Calculated properties

Crystal  Space group  Case  Theory  Remark  Result
monoclinic HfO2  P21/c, #14  Os_Hf, charge state +2, total spin 1, approximate point group C1  HSE06  -  summed spin population Σρ(Hf) 0.02 electrons; summed spin population Σρ(O) 0.63 electrons; summed spin population Σρ(Os) 1.35 electrons
GaN  -  Ir_i, charge -1, atom: Ir with 3 N at 2.10 to 2.49 Å and 5 Ga at 2.19 to 2.54 Å, part of the defect  PBEsol ΔSCF on r²SCAN geometries  such values missed their lab check, which had only other elements; the frozen core may make Ir's shifts too large  Ir 4f XPS chemical shift vs. interstitial Ir (q = +1) -2.68 eV
amorphous SiO2 with 4.1 OH/nm²  -  band of the Si-O stretch of OH bonded to Si (mixed with the Si-O stretch of O bonded to Hf and Si; 2 modes per cell) at the reacting site after the step O-H* + O-Hf(C5H5)(NMe2)2* → (O)2Hf(C5H5)(NMe2)* + HNMe2 (earlier: HfCp(NMe2)3 binds at O-H and loses NMe2 as HNMe2), A_cell = 1.5 nm²  PBEsol  such values missed their lab check in r2SCAN+rVV10; one small patch, and a learned potential made the glass; the product may have lower forms  intensity-weighted ⟨ν̃_harm⟩ 956 cm-1
amorphous In-Ga mixed oxide with a molar In-to-Ga ratio of 1:1  -  In atom (bonded to 5 O; to 4 O without the defect; 2.58 Å from the defect) at interstitial H (charge +1; as a hydroxyl; nearest metals In at 2.6 Å, In at 2.6 Å, In at 3.0 Å, In at 3.4 Å and In at 3.4 Å)  r2SCAN  such values missed their lab check, which had only other elements; a learned potential made the glass  ¹¹⁵In NQCC (C_Q) -331 MHz; quadrupolar asymmetry 0.16
thermal ALD of MoSi2 on Mo/Si-terminated tetragonal MoSi2(110) from Mo(PF3)6, then Si2Cl6, then H2  -  doses: 10 Pa for 2 s then 100 Pa for 10 s then 100 Pa for 10 s, with 5 s purges  a mean-field microkinetic model on optB88-vdW//rev-vdW-DF2 (worse than guessing on published processes)  this model missed its lab check; some by-products' volatility is assumed; no growth of MoSi2; that may be false, as this functional puts deposition too far uphill  net areal density of Mo atoms added per cycle at 100 °C 0.00 atoms/nm²; net areal density of Si atoms added per cycle at 100 °C 0.00 atoms/nm²; net areal density of Mo atoms added per cycle at 200 °C 0.00 atoms/nm²; net areal density of Si atoms added per cycle at 200 °C 0.00 atoms/nm²; net areal density of Mo atoms added per cycle at 300 °C 0.00 atoms/nm²; net areal density of Si atoms added per cycle at 300 °C 0.00 atoms/nm²
N on Si's site with added H near the interface of nitrided SiO2 on 4H-SiC(11-20)  -  distance 2.3 Å from interface 1 into 4H-SiC  HSE06  one site in one model; a metastable level; this method missed its lab check  E_t − E_v (-1/-2), 4H-SiC 2.87 eV
Ge(100)-(2×1):H with one H per dimer atom  -  etch step (*Ge)2(*GeH)GeCl + HF(g) → (*Ge)2GeClF + *GeH2 (HF breaking the Ge-Ge dimer bond), 1.28 nm² slab model  rev-vdW-DF2//r²SCAN+rVV10  r2SCAN+rVV10 missed its lab check on barriers  activation energy from the adsorbed state 1.36 eV; transition-state energy relative to the separated reactants 1.01 eV; E_a (reverse) 1.36 eV
cubic Y2O3  Ia-3  Ca on Y's site next to interstitial H, charge 0, C1 symmetry, local vibrational mode: the 2nd highest of 3, a bend or wag of H across its bond to O  HSE06 at r²SCAN's lattice  -  harmonic frequency ω 961 cm-1
a-In–Ga–Zn–O with cation ratio In:Ga:Zn = 1:4:1  -  Ga atom (bonded to 4 O at 1.82 to 1.87 Å) (the higher in coupling of 2 such), quenched structure 8, no defects  r2SCAN  such values missed their lab check; a learned potential made the glass  ⁷¹Ga quadrupole coupling C_Q (eQV_zz/h) 13.3 MHz; quadrupolar asymmetry 0.50
amorphous Ga-Zn mixed oxide with a molar Ga-to-Zn ratio of 1:2  -  Zn atom (with a share of the trapped electrons; neighbours O at 2.03 and 2.05 Å; nearest metal Zn at 2.64 Å; 2.63 Å from the defect) at interstitial H (charge -1; as a hydroxyl; nearest metals Zn at 2.4 Å, Zn at 2.6 Å, Zn at 2.6 Å, Zn at 2.6 Å and Zn at 2.7 Å)  r2SCAN  not checked against measurements; a learned potential made the glass; metals trap two of the electrons, and in HSE06 such forms are almost never as stable as charge +1; includes a lasting rearrangement of the glass; without the cell's charged background, about 0.2 eV higher per unit of positive charge; with the core hole its sign may differ  Zn 1s binding energy shift in the initial-state approximation, relative to the Zn mean in the pristine film 0.94 eV; initial-state ΔBE(Zn 1s) vs. the same atom without the defect 0.01 eV
Ni(CH2CHCH2)2* → Ni(CH2CHCH2)(CH2CCH2)* + H* on δ-Ni2Si(100) (axes b < a < c), Ni termination, 22.9 Ni per nm² precoverage  -  lateral cell area: 1.05 nm²  RPBE//rev-vdW-DF2  the program warned about an electronic state; only an estimate, as no saddle converged  transition-state energy referenced to the vapor-phase reactant -0.72 eV
a-In–Ga–Zn–O with cation ratio In:Ga:Zn = 3:2:1  -  O atom (bonded to 2 Ga and 1 Zn; 2.81 Å from the defect) at an O vacancy holding one H (charge -1; as H on metal; the missing O was bonded to 2 In, 1 Ga and 1 Zn; nearest metals Ga at 1.9 Å, Zn at 2.1 Å, In at 2.2 Å, In at 2.4 Å and In at 3.6 Å)  HSE06 on r²SCAN geometries  such values missed their lab check; a learned potential made the glass; it may ionize in a larger cell; metals trap two of the electrons, and in HSE06 such forms are almost never as stable as charge +1  ¹⁷O C_Q 6.14 MHz
amorphous In-Zn mixed oxide with a molar In-to-Zn ratio of 1:2  -  11 O atoms (those within 4 Å of the defect) at an O vacancy (charge +2; the missing O was bonded to 1 In and 3 Zn; nearest metals Zn at 2.3 Å, In at 2.4 Å, Zn at 2.8 Å, Zn at 2.9 Å and Zn at 3.0 Å)  r2SCAN  not checked against measurements; a learned potential made the glass; without the cell's charged background, about 0.2 eV higher per unit of positive charge  site-averaged initial-state O 1s CLBE shift relative to the same sites without the defect 0.38 eV
the transition state of the gas-phase abstraction MoH2(EtCp)2 + NH2 → MoH(EtCp)2 + NH3  -  doublet path  ωB97X-D3(BJ)  -  abs(ν_imag) 114 cm-1; sum of Hirshfeld atomic charges Σq over the fragment from reactant 1 0.04 e; net spin population on the first reactant fragment 0.14
uncovered (110) face of tantalum  -  O atom (bonded to 3 Ta of the surface) of reacted OH (split into O (on Ta) and H (on Ta)), areal coverage of 0.81 per square nanometer  r²SCAN ΔSCF on r²SCAN+rVV10 geometries  other products may be lower  E_B(O 1s) (E_F = 0, calibrated to one experimental line) 530.53 eV
Ru(0001)-p(2×2)-O (θ = 1/4, hcp sites)  -  Cl atom (bonded to Nb, and to Ru of the surface; one of 2 alike) of intact adsorbed NbCl5, areal coverage of 0.99 per square nanometer  r²SCAN on r²SCAN+rVV10 geometries  -  ground-state partial charge on Cl from Bader analysis -0.53 e; Bader charge of Cl with the core hole (hole charge included) -0.01 e; adsorbate's uptake of Bader electrons in response to core ionisation (overstates the charge transfer) 0.67